Compound	Symmetry	Case	Method	Remark	Magnetic moment per atom [μB/atom]
LiFeTi2O6	R3	-	r²SCAN	not the ground state	0.5
EuFe2P2	I4/mmm	(101) facet, 3.5 Å thick	r²SCAN	-	2.4
CsVMo2O8	P-3m1	(10-10) facet, 14.7 Å thick	GGA-PBEsol	-	0.2
NpOI	P4/nmm	sheet, 3-layer stack	sX-LDA	-	1.3